DFT results

RPBE run on TbNiGe2 in Cmcm, (131) surface finished: DFT-RPBE adsorption energy E_ads of N = -0.03 eV
RPBE run on (201) tetragonal La₂Ni₂In surface in P4/mbm, no. 127 finished: DFT-RPBE adsorption energy E_ads of N = -0.57 eV
RPBE run on (010) orthorhombic TbNiAl₂ surface in Cmcm, no. 63 finished: DFT-RPBE adsorption energy E_ads of N = -1.41 eV
RPBE run on (010) orthorhombic Y₂Os₅B₄ surface in Fmmm, no. 69 finished: DFT-RPBE adsorption energy E_ads of N = -2.10 eV
RPBE run on (104) tetragonal ReRh₂Pt surface in P4mm, no. 99 finished: DFT-RPBE adsorption energy E_ads of N = -0.96 eV, DFT-RPBE adsorption energy E_ads of O = -0.64 eV, RPBE adsorption energy of N relative to that of O = -0.32 eV
RPBE run on Rh2Ir2Pd in I4/mmm, (001) surface finished: DFT-RPBE adsorption energy E_ads of N = 0.02 eV, DFT-RPBE adsorption energy E_ads of O = 0.67 eV, RPBE adsorption energy of N relative to that of O = -0.65 eV
RPBE run on (001) orthorhombic Rh₆SiAsP surface in Imm2, no. 44 finished: DFT-RPBE adsorption energy E_ads of N = 0.14 eV, DFT-RPBE adsorption energy E_ads of O = 0.64 eV, RPBE adsorption energy of N relative to that of O = -0.50 eV
RPBE run on (201) tetragonal Th₂Ru₂In surface in P4/mbm, no. 127 finished: DFT-RPBE adsorption energy E_ads of N = -0.47 eV
RPBE run on (001) tetragonal ThRu₂SiP surface in I4mm, no. 107 finished: DFT-RPBE adsorption energy E_ads of N = -1.43 eV
RPBE run on Mn3Fe6Ga3Ge2 in Pmmm, (001) surface finished: DFT-RPBE adsorption energy E_ads of N = -0.41 eV, DFT-RPBE adsorption energy E_ads of O = 0.01 eV, RPBE adsorption energy of N relative to that of O = -0.42 eV
RPBE run on (010) orthorhombic La₂Rh₂Ga surface in Cmce, no. 64 finished: DFT-RPBE adsorption energy E_ads of N = -0.90 eV
RPBE run on (010) orthorhombic CaAuAl₂ surface in Cmcm, no. 63 finished: DFT-RPBE adsorption energy E_ads of N = -0.48 eV
RPBE run on (101̄0) trigonal NiZnSb₂ surface in P3̄m1, no. 164 finished: DFT-RPBE adsorption energy E_ads of N = 1.68 eV
RPBE run on (100) cubic Rh₄B surface in Pm3̄m, no. 221 finished: DFT-RPBE adsorption energy E_ads of N = -0.50 eV, DFT-RPBE adsorption energy E_ads of O = -0.36 eV, RPBE adsorption energy of N relative to that of O = -0.15 eV
RPBE run on (120) orthorhombic HfTiNi₂P₂ surface in Pmn2₁, no. 31 finished: DFT-RPBE adsorption energy E_ads of N = -0.39 eV
RPBE run on (001) tetragonal La₂Rh₂In surface in P4/mbm, no. 127 finished: DFT-RPBE adsorption energy E_ads of N = -1.23 eV
RPBE run on (112̄1) Fe2P-type CoNiP surface finished: DFT-RPBE adsorption energy E_ads of N = -0.28 eV, DFT-RPBE adsorption energy E_ads of O = 0.04 eV, RPBE adsorption energy of N relative to that of O = -0.32 eV
RPBE run on (001) tetragonal Gd₂Cu₃Sn₆ surface in I4mm, no. 107 finished: DFT-RPBE adsorption energy E_ads of N = 0.14 eV
RPBE run on (101̄0) hexagonal SrNi₃Zn₂ surface in P6/mmm, no. 191 finished: DFT-RPBE adsorption energy E_ads of N = -0.29 eV
RPBE run on h-ZrRuP in P-62m, (11-21) surface finished: DFT-RPBE adsorption energy E_ads of N = -1.27 eV, DFT-RPBE adsorption energy E_ads of O = -1.94 eV, RPBE adsorption energy of N relative to that of O = 0.67 eV
RPBE run on (110) cubic Sc₂RhGa surface in Fm3̄m, no. 225 finished: DFT-RPBE adsorption energy E_ads of N = -1.14 eV
RPBE run on (101̄0) hexagonal CeNi₄Cu surface in P6̄m2, no. 187 finished: DFT-RPBE adsorption energy E_ads of N = -1.28 eV
RPBE run on ThRu2GeP in I4mm, (001) surface finished: DFT-RPBE adsorption energy E_ads of N = -0.84 eV
RPBE run on LaTbNi2Si4 in Amm2, (011) surface finished: DFT-RPBE adsorption energy E_ads of N = -1.00 eV
RPBE run on (100) B2 GdCu surface finished: DFT-RPBE adsorption energy E_ads of N = -1.17 eV
RPBE run on Ir3B2 in I4/mmm, (103) surface finished: DFT-RPBE adsorption energy E_ads of N = -0.25 eV, DFT-RPBE adsorption energy E_ads of O = -0.36 eV, RPBE adsorption energy of N relative to that of O = 0.11 eV
RPBE run on (101̄1) hexagonal CaRu₆P₄ surface in P6̄m2, no. 187 finished: DFT-RPBE adsorption energy E_ads of N = -1.30 eV
RPBE run on (111̄) monoclinic Lu₂Ru₂Al surface in C2/c, no. 15 finished: DFT-RPBE adsorption energy E_ads of N = -0.92 eV
RPBE run on (001) tetragonal La₂Ag surface in I4/mmm, no. 139 finished: DFT-RPBE adsorption energy E_ads of N = -1.71 eV
RPBE run on ThRe2B2 in Fddd, (111) surface finished: DFT-RPBE adsorption energy E_ads of N = -1.55 eV
RPBE run on ThNi2Si2 in I4/mmm, (103) surface finished: DFT-RPBE adsorption energy E_ads of N = -1.33 eV
RPBE run on (0001) hexagonal DyPtAs surface in P6₃/mmc, no. 194 finished: DFT-RPBE adsorption energy E_ads of N = -0.14 eV